Calculated properties

[r2SCAN] Zn4TeSSe2 (P3m1, No. 156), (1,1) superlattice: hole mass (harmonic mean over directions) = 0.314 m_e